DFT results

PET-OMat-S (machine-learned potential) gives the neutral point defect Te_i in Pb8Se3Te5 (space group P-4m2) (32-site supercell, all Δμ = 0 relative to the elemental phases) a defect formation energy of 1.48 eV. DFT-PBEsol predicts that the neutral point defect Au_K in K2AuSb (space group Cmcm) (32-site supercell, all Δμ = 0 relative to the elemental phases) has a defect formation energy of 0.91 eV.